amorphous InGaZnO_x (In/Ga/Zn molar ratio 2/3/1), O atom (of a hydroxyl; neighbours Zn at 2.02 Å (which has 4 O), In at 2.19 Å (6 O), In at 2.25 Å (6 O); H at 1.017 Å; 1.02 Å from the defect) at interstitial H (charge +1; as a hydroxyl; nearest metals Ga at 2.5 Å, In at 2.6 Å, Zn at 2.7 Å, In at 2.8 Å and Ga at 2.8 Å) by LAK ΔSCF on r2SCAN geometries (remark: a learned potential made the glass; without the cell's charged background, about 0.2 eV higher per unit of positive charge) → O 1s binding energy relative to the average for oxygen in the defect-free film 1.24 eV
GaN with dual cation substitution by Li (8.33%) and Si (16.7%) in the layered-hexagonal (h-BN-type) phase, layers held planar, zero pressure, one Ga36Si8Li4N48 SQS by r2SCAN (remark: not checked against measurements) → relative energy with respect to the wurtzite phase 484.8 meV per formula unit
4H-SiC (space group P63mc), interstitial C next to interstitial H, net spin 1 μB at charge 0 and 0 μB at charge -1, in a metastable form at charge -1 by r2SCAN (remark: such barriers missed their lab check, and real ones can be far lower) → classical electron trapping barrier from configuration-coordinate potential energy curves, defect charge 0 before capture 0.00 eV, non-radiative electron-capture barrier by Marcus theory, starting from charge state 0 0.00 eV
Al2O3/GaN(0001) with N_O near the interface, depth 4.7 Å in a-Al2O3 from interface 1 with the Ga face (0001) of GaN, site with 3 Al neighbours by HSE06 (remark: one site in one model; this method missed its lab check) → isotropic 14N hyperfine splitting constant of the atom bearing the most spin density, in the 0 charge state 21.4 MHz
perovskite BaTiO3:La,Sc (4 La_Ba + 4 Sc_Ti per 8 f.u.), a single unstressed quasirandom cell of Cc symmetry, pseudocubic lattice parameters a ≤ b ≤ c by PBEsol on r2SCAN+rVV10 geometries (remark: not checked against measurements) → mean Born effective charge Z*aa of Ba 2.81 e, avg. Ba Born effective charge (BEC, bb component) 2.81 e, average Born effective charge of Ba along the c axis 2.80 e, mean Born effective charge Z*aa of La 4.15 e, avg. La Born effective charge (BEC, bb component) 4.15 e, average Born effective charge of La along the c axis 4.41 e
amorphous Ga-Zn oxide (Ga:Zn = 1:5), interstitial H (charge 0; as H on metal; nearest metals Zn at 1.7 Å, Zn at 1.8 Å, Zn at 3.0 Å, Zn at 3.1 Å and Zn at 3.3 Å) by HSE06 (remark: not checked against measurements; a learned potential made the glass) → energy relative to the mean of the two neighbouring charge states, positive if this form is never stable, counting only the hydride at -1 2.14 eV
(100) surface of HfF4, ligand transfer F* + Al(C2H5)3 → C2H5* + AlF(C2H5)2, which hands C2H5 to a top Hf atom (originally bonded to 6 F), A = 1.52 nm² per surface cell by r2SCAN+rVV10 → C-Hf distance of the newly formed bond in the product 2.15 Å
C overlayer of adatoms on Al-terminated Ni2Al3(10-11), lateral cell area: 1.21 nm² by rev-vdW-DF2 (remark: not checked against measurements; the surface itself rearranges; lies above a mixture of thinner and denser layers in rev-vdW-DF2) → E_f per adsorbate at 5.8 nm⁻² (average, referenced to CH4(g) and H2(g)) 1.82 eV, E_f per adsorbate at 8.3 nm⁻² (average, referenced to CH4(g) and H2(g)) 1.96 eV
gas-phase ligand-exchange reaction Hf(CH3O)4 + GeH4 → HfH(CH3O)3 + GeH3OCH3 by collision-limit rate theory on PBE0-D3(BJ)//ωB97X-D3(BJ) (remark: not checked against measurements; no saddle was found, and the real rate may be far lower) → upper limit to log₁₀ k at 100 °C (high-pressure limit, k in cm³ molecule⁻¹ s⁻¹) -27.5, upper limit to log₁₀ k at 200 °C (high-pressure limit, k in cm³ molecule⁻¹ s⁻¹) -23.2, upper limit to log₁₀ k at 300 °C (high-pressure limit, k in cm³ molecule⁻¹ s⁻¹) -20.3, upper limit to log₁₀ k at 400 °C (high-pressure limit, k in cm³ molecule⁻¹ s⁻¹) -18.3
unsupported (110) slab of rutile TiO2 (space group P42/mnm) containing 6 cation layers, 2×1 cell, bare, 2 Y on Ti sites and 1 O vacancy per 38 Å² cell, dopants in the middle layers by r2SCAN+rVV10 (remark: not checked against measurements) → solution energy (taking up bixbyite Y2O3 and giving off rutile TiO2) 0.898 eV per Y, magnitude of the doping-induced change in the vacuum-level step 0.65 eV
diffusion of Mn along the (10-11)[1-210] symmetric tilt GB in hcp Ru by PBEsol (remark: the same calculation in r2SCAN missed its lab check) → segregation energy, E_seg, with respect to the most stable bulk site in Ru (negative for attraction) -0.32 eV
amorphous Ga-Zn-O with Ga:Zn = 2:1, O atom (bonded to 2 Ga and 1 Zn at 1.84 to 1.85 Å), quenched structure 8, no defects by r2SCAN (remark: such values missed their lab check; a learned potential made the glass) → ¹⁷O quadrupolar coupling constant C_Q 5.16 MHz, η (EFG) 0.34
Si-Si bond-breaking attack of OH⁻(aq) on the SiF3-Si(OH)3 cluster model of silicon, associative pathway, 3 additional explicit waters, etchant concentration 1 mol/L by PBE0-D3(BJ)/SMD//B3LYP-D4 (remark: this method missed its lab check) → overall free-energy barrier ΔG‡ (25 °C, largest climb from the reactants or any earlier minimum) 93.1 kJ/mol, log10 k (Eyring, per bond, k in s⁻¹, 25 °C, 1 M etchant) -3.5
free-standing wz-ZnO(10-10) (bulk space group P6_3mc, thickness of 6 cation layers), (2×1) slab cell, clean, 1 In-for-Zn and 1 N-for-O substitutions per 34 Å² surface unit cell, dopants in the subsurface cation layer (second from the surface) by r2SCAN+rVV10 (remark: not checked against measurements) → minimum separation d_min between indium and nitrogen atoms 2.08 Å, mean bond-vector change far from the dopant atoms 0.01 Å
the reaction Mo(cyclo[CCHCHCHCH])(Cp)* → Mo(Cp)* + cyclo[CCHCHCHCH]* on Mo/N-terminated β-Mo2N(001) by RPBE//rev-vdW-DF2 (remark: this method puts whole depositions too far uphill; an adsorbate's ring lies on the surface, and has nearly left its metal) → reaction energy E_rxn, non-interacting separate adsorbates -0.18 eV
bismuth at the coincidence-lattice interface between the (110) face of Mo and the (0001) face of Ru, solute coverage 1 atom per 1.05 nm², 15:16 coincidence cell, 24.7° rotation, Ru strained 3% and 0.9% by r2SCAN (remark: not checked against measurements; an idealized interface, with no sites tried inside the Ru) → E_seg,FS (solute, bulk Mo substitutional site to Mo fracture surface, negative if bound) -4.18 eV